Formula  System  Method  Remark  Result
hydroxylated hexagonal La2O3(0001) with a surface OH concentration of 10.0 × 10¹⁴ cm⁻²  O atom (bonded to C, and to La of the surface; accepting an H bond from O) of intact adsorbed HCOOH, at a coverage of 0.83/nm²  HSE06 ΔSCF on r²SCAN+rVV10 geometries  not checked against measurements; one of several forms of this termination; the surface is metastable, as it has a lower form; at best metastable, as a reacted form is lower; a bond of the surface opens; a little less sure, as it converged slowly  core-level O 1s binding-energy shift (relative to O bonded to C in gaseous HCOOH) -4.50 eV
amorphous indium gallium zinc oxide with an atomic ratio of In:Ga:Zn = 2:3:1  O atom (neighbours Zn at 1.89 Å (which has 4 O), In at 2.04 Å (4 O), In at 2.20 Å (6 O)), quenched structure 3, no defects  HSE06 ΔSCF on r²SCAN geometries  not checked against measurements; a learned potential made the glass  core-level O 1s binding-energy shift (relative to its element's mean in the defect-free film) -0.83 eV
bare Cu(100)  O atom (in OH; bonded to H, and to 4 Cu of the surface; one of 2 alike) of reacted H2O2 (split into 2 × OH (on Cu)), coverage 0.99 per nm²  r²SCAN ΔSCF on r²SCAN+rVV10 geometries  not checked against measurements; other products may be lower  core-level O 1s binding-energy shift (relative to O bonded to H and O in gaseous H2O2, after adding the adsorbate-free surface's work function) -4.88 eV; initial-state part of the O 1s shift (relative to O bonded to H and O in gaseous H2O2, after adding the adsorbate-free surface's work function) -0.44 eV; final-state (screening) part of the O 1s shift (relative to O bonded to H and O in gaseous H2O2, after adding the adsorbate-free surface's work function) -4.44 eV
hydroxylated anatase TiO2(001) slab with 4.7 terminally bound OH per nm² of surface  O atom (in Cl2HOTi; bonded to H and Ti, and to Ti of the surface) of the adsorbed product of the step O-TiCl3* + H2O → O-TiCl2(OH)* + HCl (earlier: TiCl4 binds at O-H and loses Cl as HCl), at a coverage of 0.78/nm²  r²SCAN ΔSCF on r²SCAN+rVV10 geometries  its lab check passed, but had no case like this; the real surface's full reconstruction is left out; the product may have lower forms  core-level O 1s binding-energy shift (relative to the substrate's own line) 1.71 eV; initial-state part of the O 1s shift (relative to the substrate's own line) 0.37 eV